Calculated properties

Q: What does r2SCAN+U give for Sr2CrVO6 in Fm-3m (at 600 K)?
A: The frequency at 50% cumulative lattice thermal conductivity is 111 1/cm and the frequency at 90% cumulative lattice thermal conductivity is 329 1/cm.

Task: estimate the DFT-r2SCAN result for CuPt-ordered GaAs₀.₅P₀.₅ (remark: signs depend on the cell's orientation).
Answer: piezoelectric modulus d15 1.8 pC/N, piezoelectric modulus d22 1.2 pC/N, piezoelectric modulus d31 0.9 pC/N and piezoelectric modulus d33 -1.6 pC/N

Task: estimate the DFT-r2SCAN result for cubic AuIn₅S₈ in F4̄3m.
Answer: one-dimensional rms displacement of Au atoms at 298 K 0.210 Å, one-dimensional rms displacement of In atoms at 298 K 0.117 Å and one-dimensional rms displacement of S atoms at 298 K 0.107 Å

Task: estimate the DFT-r2SCAN result for tetragonal BaAg₂O₂ in I4₁/amd.
Answer: mean Ag on-site force constant 139 N/m, mean Ba on-site force constant 77 N/m and mean O on-site force constant 128 N/m

Task: estimate the DFT-r2SCAN result for monoclinic BaAs₂O₆ in C2/c (at 600 K).
Answer: median velocity of phonons carrying heat along the best-conducting direction 2.0 km s⁻¹ and median lifetime of the phonons responsible for heat conduction along the easiest heat-flow direction 3.3 ps

Task: estimate the DFT-r2SCAN result for the O 1s core level of 2H-YCuO2 in P63/mmc (reference: IrO2, in space group 136).
Answer: BE relative to the VBM 529.36 eV, BE shift -0.64 eV, ΔBE (initial-state contribution) -2.15 eV and core-level shift due to final-state effects 1.52 eV

Task: estimate the DFT-r2SCAN result for cubic Ti₃TaN₄ in Pm3̄m (at 300 K).
Answer: 100 × F_cubic/F_harmonic at classical thermal displacements 14, percentage of the inverse lifetime of heat-carrying phonons due to four-phonon collisions 24 and tunnelling contribution as a percentage of thermal conductivity 2

Task: estimate the r2SCAN+U+rVV10 result for triclinic In₂CrF₅ in P1̄.
Answer: u_rms(F) along a at 298 K 0.137 Å, RMS atomic displacement (F, b axis, 298 K) 0.130 Å and u_rms,∥c(F, 298 K) 0.147 Å

Q: What does DFT-r2SCAN give for tetragonal ZnGaAlSe₄ in I4̄?
A: The wavenumber of the highest-lying longitudinal polar phonon is 395 1/cm.

Task: estimate the r2SCAN+U result for CuCoGaO4 in Imma (at 300 K).
Answer: median heat-carrier MFP 170 nm, median group velocity vg of the heat carriers 3.8 km s⁻¹ and median τ of heat-carrying phonons 41 ps

Q: What does r2SCAN+U give for tetragonal Sr₃Fe₂O₅Cl₂ in I4/mmm?
A: The wavenumber shift per unit pressure of the highest-lying mode is 6.3 cm-1/GPa, the mode Grüneisen parameter γ of the highest optical phonon is 0.54 and the B is 65 GPa.

Task: estimate the PBEsol+SOC result for orthorhombic HfAsS in Immm.
Answer: resistivity temperature coefficient α at 300 K 0.37 % per K, specific electrical resistance at 77 K 12 μΩ·cm, 8 nm wire resistivity at 300 K along the best of three axes 61 μΩ·cm, current-weighted carrier mean free path ℓ (300 K) 12 nm, Drude scattering time τ at 300 K 23 fs and Wiedemann–Franz electronic thermal conductivity at 300 K 9.0 W/m·K